Nb1 O4 V1 [Pmma] / PBEsol / cell length a: 3.894 Å / cell parameter along the b axis: 6.131 Å / cell length c: 8.835 Å / theoretical density: 3.272 g cm⁻³ / mean nearest-neighbour distance: 1.858 Å / shortest nearest-neighbor distance: 1.820 Å
Se [Pm-3m] / PBEsol / cell length a: 2.788 Å / theoretical density: 6.050 g cm⁻³ / mean nearest-neighbour distance: 2.788 Å / mean separation ⟨d⟩ between selenium and its 6 closest neighbors: 2.788 Å [observed: Se (α, blue, hexagonal, P3121): density 4.79 g/cm³ (293 K)]
S8 V1 W3 [P-6m2] / PBE+D3(BJ) / cell length a: 3.151 Å / cell length c: 23.96 Å
Al4 Co1 Pt1 Ru2 [P4/mmm] / PBEsol / cell length a: 2.979 Å / cell length c: 11.69 Å / theoretical density: 9.030 g cm⁻³ / mean nearest-neighbour distance: 2.537 Å / shortest nearest-neighbor distance: 2.520 Å